DFT results

Task: estimate the HISS result for an As atom occupying a S lattice site (next to 1 Cu, 1 Mn and 2 Zr) in CuMnZrS4 (space group #74) (site fraction 1/16).
Answer: total magnetic moment per cell 15 μ_B and highest spin moment of any atom 4.250 μ_B

Task: estimate the DFT-HSE06 result for a neutral Ga vacancy in In4Ga3Sb7 (space group R3) (28-atom cell, from the pure elements) (remark: doubtful: it includes the strain energy of another functional's geometry).
Answer: formation energy 3.0 eV

Q: What does DFT-HSE06 give for a neutral Zr-on-Si antisite defect (14-fold site) in ZrTiGeSi3 (space group #20) (36 atoms per supercell)?
A: The electronic DOS in a window of about ±0.4 eV centered on the Fermi energy is 0.324 states/eV per atom.

Task: estimate the DFT-PBEsol result for the (100) face of TiPt5 (space group #65) (slab thickness = 7.7 Å).
Answer: workfunction 5.2 eV